First-principles data

| Formula | Symmetry | Case | Theory | Remark | Result |
|---|---|---|---|---|---|
| monoclinic HfO2 | P21/c | Ca on Hf's site next to Ca on Hf's site | DFT-HSE06 | - | E$_{bind}$ (isolated defects minus complex) for Ca$_{Hf}^{-2}$ + Ca$_{Hf}^{-2}$ → (Ca$_{Hf}$-Ca$_{Hf}$)$^{-4}$ -0.77 eV |
| monoclinic ZrO$_{2}$ | P2$_{1}$/c, no. 14 | complex formed by chlorine incorporated on the oxygen sublattice and tantalum incorporated on the zirconium sublattice | DFT-r2SCAN | the host may rearrange around Cl_O(+3) | E$_{bind}$ (isolated defects minus complex) for Cl$_{O}^{+3}$ + Ta$_{Zr}^{+1}$ → (Cl$_{O}$-Ta$_{Zr}$)$^{+4}$ -0.54 eV |
| aluminum nitride (AlN) | - | complex formed by calcium incorporated on the aluminum sublattice and a vacancy on the aluminum sublattice | PBE0 | Ca_Al–v_Al can rearrange into a lower defect; v_Al can rearrange into a lower defect | E$_{bind}$ (isolated defects minus complex) for Ca$_{Al}^{-1}$ + V$_{Al}^{-1}$ → (Ca$_{Al}$-V$_{Al}$)$^{-2}$ -0.07 eV; E$_{bind}$ (isolated defects minus complex) for Ca$_{Al}^{-1}$ + V$_{Al}^{-2}$ → (Ca$_{Al}$-V$_{Al}$)$^{-3}$ -0.34 eV |
| Si | - | complex formed by a phosphorus substitutional and a phosphorus substitutional | DFT-HSE06 | - | E$_{bind}$ (isolated defects minus complex) for P$_{Si}^{+1}$ + P$_{Si}^{+1}$ → (P$_{Si}$-P$_{Si}$)$^{+2}$ -0.90 eV; E$_{bind}$ (isolated defects minus complex) for P$_{Si}^{+1}$ + P$_{Si}^{+1}$ + e⁻ → (P$_{Si}$-P$_{Si}$)$^{+1}$ -0.18 eV; E$_{bind}$ (isolated defects minus complex) for P$_{Si}^{+1}$ + P$_{Si}^{+1}$ + 2 e⁻ → (P$_{Si}$-P$_{Si}$)$^{0}$ 0.30 eV |
| ordered Hf$_{0.5}$Zr$_{0.5}$O$_{2}$ | Pc, no. 7 | complex formed by strontium incorporated on the hafnium sublattice and yttrium incorporated on the zirconium sublattice, chemically ordered alloy | DFT-HSE06 | - | E$_{bind}$ (isolated defects minus complex) for E$_{F}$ = E$_{v}$ + E$_{g}$/2 -0.25 eV; E$_{bind}$ (isolated defects minus complex) for n-type limit, E$_{F}$ = E$_{c}$ -0.25 eV |
| α-quartz SiO$_{2}$ | P3$_{2}$21, no. 154 | complex formed by carbon incorporated on the silicon sublattice and a vacancy on the oxygen sublattice | DFT-r2SCAN | - | E$_{bind}$ (isolated defects minus complex) for C$_{Si}^{0}$ + V$_{O}^{-1}$ → (C$_{Si}$-V$_{O}$)$^{-1}$ 1.92 eV |
| gallium nitride (GaN) | - | complex formed by beryllium incorporated on the gallium sublattice and a vacancy on the gallium sublattice | DFT-HSE06 | Be_Ga–v_Ga(-4) may not be converged; Be_Ga–v_Ga can rearrange into a lower defect | E$_{bind}$ (isolated defects minus complex) for Be$_{Ga}^{-1}$ + V$_{Ga}^{-3}$ → (Be$_{Ga}$-V$_{Ga}$)$^{-4}$ -1.26 eV |
| monoclinic Ga$_{2}$O$_{3}$ | - | complex formed by beryllium incorporated on the gallium sublattice and zinc incorporated on the gallium sublattice | DFT-HSE06 | the host may rearrange around Be_Ga–Zn_Ga(+2) | E$_{bind}$ (isolated defects minus complex) for Be$_{Ga}^{+1}$ + Zn$_{Ga}^{+1}$ → (Be$_{Ga}$-Zn$_{Ga}$)$^{+2}$ 0.50 eV |